ScTaO4 [C2/c], holes
functional: r²SCAN + spin-orbit coupling
Seebeck coefficient at 300 K and a carrier concentration of 1e+18 cm⁻³: 693 μV/K
Seebeck coefficient at 300 K and a carrier concentration of 1e+19 cm⁻³: 495 μV/K
Seebeck coefficient at 300 K and a carrier concentration of 1e+20 cm⁻³: 298 μV/K
Seebeck coefficient at 300 K and a carrier concentration of 1e+21 cm⁻³: 116 μV/K

Bi3AsS3 [P2_1/m], CB electrons
functional: HSE06 + spin-orbit coupling
Seebeck coefficient at 300 K and a carrier concentration of 1e+18 cm⁻³: -54 μV/K
Seebeck coefficient at 300 K and a carrier concentration of 1e+19 cm⁻³: -97 μV/K
Seebeck coefficient at 300 K and a carrier concentration of 1e+20 cm⁻³: -47 μV/K